DFT results

According to r²SCAN+rVV10, a (001) slab in vacuum with 6 cation layers cleaved from bulk θ-Al2O3 (space group C2/m) (orientation referred to a 11.8 Å × 2.9 Å × 5.6 Å cell, 2×1 periodic cell, after adsorption of 2 NH3 per 34 Å² on each face) (remark: not checked against measurements) has an expansion (+) or contraction (−) of the 1–2 cation layer spacing relative to bulk (numbering starts at the outermost layer, both faces averaged) of 0.1 %, an expansion (+) or contraction (−) of the 2–3 cation layer spacing relative to bulk (numbering starts at the outermost layer, both faces averaged) of 0.1 % and an expansion (+) or contraction (−) of the 3–4 cation layer spacing relative to bulk (numbering starts at the outermost layer, both faces averaged) of 0.1 %.
According to LAK on r²SCAN geometries, a Zn atom (bonded to 4 O and 1 H; to 4 O without the defect; 1.71 Å from the defect) at interstitial H (charge -1; as H on metal; nearest metals Zn at 1.7 Å, Zn at 1.7 Å, Zn at 2.5 Å, Zn at 2.7 Å and Zn at 2.8 Å) in In-Zn-O in the amorphous phase (In:Zn at. ratio 1:3) (remark: such values missed their lab check; a learned potential made the glass; usually not the lowest form at this charge) has a QCC C_Q for Zn-67 of 17.9 MHz.
According to r²SCAN+rVV10, a free-standing (100) film of 6 cation layers cut from polar orthorhombic (Pca21) ZrO2 (polar axis c, 1×2 cell, bare, doped with 1 Al for Zr and 1 interstitial H per 51 Å² cell, dopants in the outermost cation layer) (remark: this method missed its lab check; the doped film is only metastable; the doped film is only metastable with the dopants in the middle) has a ΔE_seg vs. mid-slab site (< 0 if segregation is favored) of -1.577 eV per Al.
According to a collision-limit estimate on CCSD(T)//PBE0-D3(BJ), the gas-phase reaction [AlMe2Et]2 → 2 AlMe2Et (remark: not checked against measurements) has a log10 of the upper limit to the high-pressure-limit rate constant (s⁻¹) at 200 °C of 12.7.